Simulation summary

Compound, Space group, Case, Theory, Remark, Result, lab value
hexagonal Y3Ni13C2, "P6/mmm, #191", -, PBE, -, magnetic moment 0.11 μB/atom, -
InGaO3, R3c, -, PBE, -, computed smallest direct gap 1.602 eV, "InGaO3 (β-Ga2O3 type, C2/m): band gap 3.3 eV (approximate)"
trigonal Co2Ni2TiGe, "P3m1, #156", at a pressure of 5 GPa, PET-MAD-S 1.6 (machine-learned potential), -, volume 11.1 Å³/atom, -
rhombohedral Co3In2Te2, "R-3m, #166", antiferromagnetic order between adjacent (0001) planes, BLYP, -, magnetic moment 0.00 μB/atom, -
NiAl3, R-3m, -, r²SCAN, -, formation energy -0.24 eV/atom, "NiAl3 (orthorhombic, Pnma): formation enthalpy -36 kcal/mol (298 K)"
trigonal CoNiSe2, "P-3m1, #164", biaxially strained by +2% in the (0001) plane, PBE, -, "density of states within about 0.2 eV of the Fermi level 0.829 states/eV per atom; mean Fermi velocity 3.351 10⁵ m/s; energy relative to the unstrained cell 6.895 meV/atom; mean in-plane stress, positive in tension 3.723 GPa", -
CuFeVO4, C2221, -, PBE+U, -, "computed gap between filled and empty bands at the mesh's k-points, which can be wider than the band gap (0 if under 0.1 eV) 0.88 eV", -
LaLuO3, P3m1, -1.6% uniaxial strain along [0001], SevenNet-l3i5+D3(BJ) (machine-learned potential), -, "energy relative to the unstrained cell 1.255 meV/atom; uniaxial stress, positive in tension -1.742 GPa", -
aragonite-type PbCO3, -, "(001) in-plane biaxial strain of +2%, no out-of-plane cell relaxation", PBE, -, mean distance to the nearest neighbour 1.560 Å; shortest distance from Pb to its first shell of neighbours 2.583 Å; longest distance from Pb to its first shell of neighbours 2.865 Å, -
cubic Li3Sb, "Fm-3m, #225", lattice parameters set to Li3Bi values, LDA, -, bulk modulus 27 GPa, -
orthorhombic PbSi3Ge4, "Amm2, #38", -, B3LYP, "doubtful: the k-mesh, or the interpolation on it, may be too coarse", computed band gap 0.60 eV, -
YGa5N6, P-3m1, -, PET-OMAD-S (machine-learned potential), -, volume 10.2 Å³/atom, -
Li3CaMnN3, R-3, -, PBE, -, magnetic moment 0.00 μB/atom, -
GeSe, -, "two-dimensional structure, uniaxial strain of +2.4% parallel to the shortest primitive vector", LDA, "doubtful: the k-points may have missed a band edge, or a crossing of bands", electron affinity 3.80 eV, -
LuVHg, Fmm2, "-3% biaxial strain in the (010) plane, other dimensions held", PBEsol, -, computed band gap 0.00 eV, -
cubic ZrZn3, "Pm-3m, #221", -, PET-OMat-S (machine-learned potential), -, volume 16.9 Å³/atom, -